Calculated properties

HfZrTiTe6 (#156) (ε_biax = +0.75% in the (0001) plane) was studied in optB88-vdW, where its mean atomic volume equals 30.9 A^3/atom.